Compound  Symmetry  Functional  Result
Al₂Co₂Si  P3̄m1  DFT (r2SCAN)  density 5.26 g/cm³; energy above competing phases 31 meV/atom; cohesive energy 4.71 eV/atom; states at Fermi level 0.59 per eV per atom
AlHgSbTe  Pmm2  DFT (r2SCAN)  density 6.11 g/cm³; cohesive energy 2.42 eV/atom